According to r2SCAN, the (2-1-14) Ta8C6N3 surface [P-31m] has a work function Φ of 3.5 eV.

At the r2SCAN+rVV10 level, the (10-1) surface of FeSb8(BF4)7F36 [Pm] shows a surface energy γ of 0.2 J/m^2.

At the r2SCAN level, Zr3Au4Sn4 [P-43m] shows an E_form of -0.5 eV per atom.

At the r2SCAN level, RbScZr2O6 [P-31m] shows a surface area fraction of the dominant form on the equilibrium crystal shape of 59 %, a crystal elongation from the Wulff construction of 1 and a 5 nm particle formation energy of -3.296 eV per atom.

According to r2SCAN+rVV10, GeO(OH)2 [P21] has a ρ of 4.48 g cm⁻³ and a cohesive energy per atom of 4.32 eV per atom.

At the r2SCAN level, the (10-13) MgTaAs2 surface [P63/mmc] shows a surface energy γ of 1.0 J/m^2.

At the r2SCAN level, Li3Ni2Ga3 [R-3m] shows a G of 48.2 GPa and an elastic modulus (E) of 120 GPa.

According to r2SCAN, GdTi4C2O4 [P2/c] (remark: the magnetic order is undecided) has a maximum atomic magnetic moment μ_max of 6.80 Bohr magnetons, a magnetisation μ0M of 0.00 T, an abs((N_↑ − N_↓)/(N_↑ + N_↓)) at EF of 0.00 % and a lowest energy among non-FM spin configurations, referenced to FM of -2 meV per magnetic atom.

According to r2SCAN, La4Ta11VO36 [P1] has a mean atomic volume of 12 Å³/atom.

According to a fit to the RPA's screening (on r2SCAN's bands), aluminum phosphide (AlP) [Pm-3n] has a range-separation parameter μ of 1.12 Å⁻¹.

At the r2SCAN level, Ba3Ag(PF6)8 [F222] shows a bulk modulus K of 8 GPa.

At the r2SCAN level, BaPtSb [P63/mmc] shows a G of 25 GPa and an elastic modulus (E) of 66 GPa.